DFT results

rev-vdW-DF2//r²SCAN+rVV10 run on bare copper(111), reaction RuO4 → RuO4* (between the inhibitors) at a full inhibitor layer of butanoic acid (bound by nPrCOOH → C4H7O2* + ½ H2; 6.1 per nm²), 1.48 nm² supercell (remark: not checked against measurements; the adsorbed precursor is ionized, so this holds only at about one per cell; the inhibitors move aside, over an unknown barrier; the top may be a constrained point on the way into the layer) finished: barrier height measured from the adsorbed state = 1.85 eV
RPBE//rev-vdW-DF2 run on NH3* → NH2* + H* on Mo(110) already carrying 7.1 × 10¹⁴ CO/cm², surface cell area 1.12 nm² (remark: the layer rearranges into a higher form than its reference, and a lower one may exist) finished: activation energy (Ea) relative to the adsorbed reactant state = 1.25 eV, reverse activation barrier from the separately adsorbed products = 1.57 eV, transition-state destabilisation relative to the clean surface, both energies referenced to the gas (positive = less stable) = 0.21 eV
ωB97M-V/SMD//B3LYP-D4 run on the intermediate in the aqueous cleavage of the Zn-O bond of Zn(OH)(H2O)2-OSn(OH)3 (a cluster model of an oxide of In, Ga, Zn or Sn, such as IGZO or ITO) by H3PO4, 3 further explicit waters, etchant at 1 mol/L, a path on which the metal first binds the new group; at this point: with the bond whole and a new group other than water on the metal finished: Wiberg bond order (WBO) of the zinc–oxygen bond to the leaving group = 0.12, IAO partial charge of the central Zn = 1.57 e, IAO charge on the leaving O = -0.95 e
r2SCAN meta-GGA run on interface model 3 of SiO2 on Si(001), Si dangling bond (backed by three Si, a centre of the Pb family) with added SH near the interface, distance from interface 1 into the Si: 0.9 Å (remark: one site in one model; the site was built around H, so may be tight; a lower structure may be missing; not checked against measurements) finished: BE relative to a free SH radical (positive = bound), charge state 0 initial and final = 3.02 eV, binding energy (positive if bound) relative to a free SH radical (Fermi level at the VBM of Si) = 3.02 eV, binding energy (positive if bound) relative to a free SH radical (Fermi level at mid-gap of Si) = 3.02 eV, binding energy (positive if bound) relative to a free SH radical (Fermi level at the CBM of Si) = 2.85 eV
one-shot HSE06 on r²SCAN+rVV10 orbitals and geometries run on a free-standing (110) film of 3 cation layers cut from rutile (P42/mnm) TiO2, bare (remark: not checked against measurements; the k-mesh can miss a band edge) finished: IP (average of both sides) = 8.40 eV
r2SCAN meta-GGA run on MoSi2 [I4/mmm, tetragonal], Cr replacing Mo finished: point-defect relaxation volume from a 225-site supercell calculation = -4.7 Å^3, distance from the point-defect atom to the closest silicon atom = 2.56 Å, Bader charge on the Cr point-defect atom = 0.45 e
rev-vdW-DF2 run on loss of one F atom from adsorbed SiF2CH3 to the surface, forming SiFCH3* and F*, on Si-terminated CoSi2(111) finished: TS Si···F distance (bond cleavage) = 2.39 Å, magnitude of the imaginary frequency at the transition state in the rigid-slab approximation = 97 cm⁻¹, q_ads(TS), net Bader charge = -0.48 e, ΔZPE‡ (forward) = -0.02 eV
LAK on r²SCAN geometries run on amorphous indium gallium oxide with an atomic In:Ga ratio of 3:1, In atom (bonded to 6 O at 2.05 to 2.34 Å), undefected host, quenched structure no. 2 (remark: such values missed their lab check, which had only other elements; a learned potential made the glass) finished: ¹¹⁵In quadrupolar coupling constant C_Q = 140 MHz
ωB97M-V//PBE0-D3(BJ) run on gas-phase reaction AlBr3 + HF → AlFBr2 + HBr finished: ΔrH(298 K) = -24.4 kJ mol⁻¹, free energy change ΔG for the reaction at 298 K, 1 bar = -28 kJ mol⁻¹, free energy change ΔG for the reaction at 500 K, 1 bar = -31 kJ mol⁻¹, free energy change ΔG for the reaction at 700 K, 1 bar = -35 kJ mol⁻¹
r2SCAN meta-GGA run on amorphous phase of In-Ga-Zn-O with 2:1:1 cation stoichiometry, In atom (neighbours O at 2.11, 2.13, 2.14, 2.21 and 2.27 Å; nearest metal Ga at 3.29 Å; 4.88 Å from the defect) at an O vacancy (charge +1; the missing O was bonded to 4 In; nearest metals In at 1.9 Å, In at 2.3 Å, In at 2.5 Å, In at 2.7 Å and In at 3.6 Å) (remark: not checked against measurements; a learned potential made the glass; this method's Ga and In couplings were 30 to 70% too small in two measured radicals; the isotropic part lacks core polarization; this form is never the stable one in HSE06) finished: ¹¹⁵In hyperfine tensor average (Axx + Ayy + Azz)/3 = 75.5 MHz, smallest-magnitude eigenvalue of the In-115 hyperfine matrix = 73.8 MHz, intermediate-magnitude principal value of the ¹¹⁵In hyperfine tensor = 74.0 MHz, ¹¹⁵In hyperfine coupling tensor principal component (largest in magnitude) = 78.8 MHz
r²SCAN molecular dynamics run on C [Fd-3m, cubic], lattice C atom given an initial recoil energy, E_PKA = 61.6 eV, single run, coordination 4 C, 184-atom box, 0 K, recoil angle ≈3° to [110] and 37° to a PKA-to-neighbor bond vector, impact parameter b = 0.1 Å for C 2.5 Å ahead finished: displacement of the primary knock-on atom from its lattice site at 2.15 fs = 0.66 Å, displacement of the primary knock-on atom from its lattice site at 3.27 fs = 0.96 Å, displacement of the primary knock-on atom from its lattice site at 4.9 fs = 1.38 Å, displacement of the primary knock-on atom from its lattice site at 7.16 fs = 1.83 Å, displacement of the primary knock-on atom from its lattice site at 10.89 fs = 2.27 Å, displacement of the primary knock-on atom from its lattice site at 16.48 fs = 2.87 Å
optB88-vdW//rev-vdW-DF2 run on Si3H8* dissociation into SiH3SiH2* + SiH3* on the silicon-terminated (210) surface of TiSi (b < c < a setting) (remark: not checked against measurements; an adsorbate has partly split) finished: ΔE_rxn (species adsorbed separately) = -0.47 eV